Q: What does r2SCAN give for Ca2Rh4SnGe3 (P-4m2)?
A: The average Bader volume of Ca is 13.5 Å³, the average Bader volume of Rh is 21.6 Å³, the average Bader volume of Sn is 19.6 Å³ and the average Bader volume of Ge is 17.6 Å³.

Task: estimate the r2SCAN result for Al2 C1 Fe4 Mn2 (P4/mmm, no. 123).
Answer: average Bader volume of Mn 12.1 Å³, average Bader volume of Fe 13.3 Å³, average Bader volume of Al 10.0 Å³ and average Bader volume of C 9.7 Å³

Task: estimate the r2SCAN result for Mg1 Pd6 Rh1 (P4/mmm, no. 123).
Answer: net spin moment 0.33 μB per atom

Task: estimate the r2SCAN result for Cu2 La8 Pt1 (C2/m, no. 12).
Answer: reflectivity for light of wavelength 450 nm 60 %, reflectivity for light of wavelength 550 nm 68 %, reflectivity for light of wavelength 633 nm 67 % and reflectivity for light of wavelength 650 nm 67 %

Q: What does r2SCAN give for Cr1 Pt9 Zn2 (P4/mmm, no. 123)?
A: The number of 3d electrons per chromium atom in filled states is 4.9, the occupied Cr 3d band center relative to the Fermi level is -2.22 eV, the number of 5d electrons per platinum atom in filled states is 9.0, the occupied Pt 5d band center relative to the Fermi level is -3.49 eV, the number of 3d electrons per zinc atom in filled states is 10 and the occupied Zn 3d band center relative to the Fermi level is -7.16 eV.

Q: What does r2SCAN give for Co6 Cu1 La12 (Im-3, no. 204)?
A: The number of interstitial electrons per formula unit is 0.58.

Task: estimate the r2SCAN result for Rh1 Zn6 (Fm-3m, no. 225).
Answer: dNN(Rh–Zn) 2.64 Å

Q: What does r2SCAN+rVV10 give for Ba2 Ni1 Pd1 Sb2 (P-6m2, no. 187)?
A: The dNN(Ni–Sb) is 2.60 Å, the dNN(Pd–Sb) is 2.60 Å and the dNN(Ba–Pd) is 3.58 Å.

Q: What does r2SCAN give for Ba3 Ga3 Zn2 (Cmcm, no. 63)?
A: The electronic density of states at the Fermi level N(EF) is 0.56 per eV per atom.

Task: estimate the r2SCAN result for Co3 Ni3 Si2 (R3m, no. 160).
Answer: net spin moment 0.68 μB per atom

Task: estimate the r2SCAN result for Al1 Ta2 Zr1 (P4mm, no. 99).
Answer: average Bader volume of Zr 16.5 Å³, average Bader volume of Ta 20.2 Å³ and average Bader volume of Al 17.8 Å³

Q: What does r2SCAN give for Am2 Cs1 Li1 O4 (Cmcm, no. 63)?
A: The absolute value of the spin moment μS at the Am site (SOC included) is 5.18 μB and the net spin moment μS from a spin-orbit calculation is 11.67 μB per formula unit.

Q: What does r2SCAN+U give for Bi1 Cu3 Ni4 O12 (Im-3, no. 204)?
A: The Ni quadrupolar asymmetry parameter ηQ is 0.00, the absolute value of the nuclear quadrupole coupling constant of nickel is 5.41 MHz, the position of the highest-frequency peak in the nickel NQR spectrum is 2.70 MHz, the electric field gradient Vzz at O is -13.1 ×10²¹ V/m², the O quadrupolar asymmetry parameter ηQ is 0.09 and the absolute value of the nuclear quadrupole coupling constant of oxygen is 8.11 MHz.

Q: What does r2SCAN give for La8 N14 O1 Si5 (P-1, no. 2)?
A: The heat of formation is -1.71 eV atom⁻¹.

Task: estimate the r2SCAN result for Fe4 Ga1 Y1 (F-43m, no. 216).
Answer: electronic density of states at the Fermi level N(EF) 0.67 per eV per atom

Q: What does r2SCAN+rVV10 give for Ag2 S1 Te2 (C2/m, no. 12)?
A: The ε″ (interband, 3 eV) is 7.3 and the ε″ (interband, 5 eV) is 6.6.

Task: estimate the r2SCAN result for the 193Ir Mössbauer effect in Au1 Ir1 Zr2 (Amm2, no. 38).
Answer: iridium isomer shift referenced to metallic iridium 1.78 mm/s

Q: What does r2SCAN give for Cs2 O4 Rb2 Rh1 (C2/m, no. 12)?
A: The absolute value of the nuclear quadrupole coupling constant of rubidium is 27.4 MHz, the position of the highest-frequency peak in the rubidium NQR spectrum is 13.9 MHz, the electric field gradient Vzz at Rh is 12.1 ×10²¹ V/m², the Rh quadrupolar asymmetry parameter ηQ is 0.01, the electric field gradient Vzz at O is -7.26 ×10²¹ V/m² and the O quadrupolar asymmetry parameter ηQ is 0.12.

Task: estimate the r2SCAN result for FrAlF4·2H2O (C2/c, no. 15).
Answer: heat of formation -2.34 eV atom⁻¹

Q: What does r2SCAN give for Mo2 Pd6 Pt1 (C2/m, no. 12)?
A: The number of 4d electrons per molybdenum atom in filled states is 5.1, the occupied Mo 4d band center relative to the Fermi level is -2.90 eV, the number of 4d electrons per palladium atom in filled states is 9.2, the occupied Pd 4d band center relative to the Fermi level is -3.26 eV, the number of 5d electrons per platinum atom in filled states is 8.9 and the occupied Pt 5d band center relative to the Fermi level is -3.65 eV.

Task: estimate the r2SCAN result for Al1 Ge1 Sc2 (P2_1/m, no. 11).
Answer: ε″ (interband, 3 eV) 12 and ε″ (interband, 5 eV) 12

Task: estimate the r2SCAN result for Mg2 Nb1 Ni9 (P4/mmm, no. 123).
Answer: shear modulus 88.9 GPa, Young's modulus (Y) 228 GPa, transverse contraction ratio 0.28, crystal density 7.84 g/cc, B 172 GPa and universal anisotropy 0.91

Q: What does r2SCAN give for Ag1 Mg3 Rh2 Y3 (P-62m, no. 189) (remark: metallic, and in good metals electrons carry most of the heat)?
A: The ratio of bulk to shear moduli (K/G) is 2.92, the longitudinal wave speed cL is 4.47 km s⁻¹, the sound velocity vT (shear mode) is 2.17 km s⁻¹, the mean sound velocity vm is 2.44 km s⁻¹, the Debye temperature θD is 261 K and the minimum lattice thermal conductivity κ_min is 0.64 W/m·K.

Task: estimate the r2SCAN result for Li6CdPb (R-3m).
Answer: cell volume per atom 18.4 Å3/atom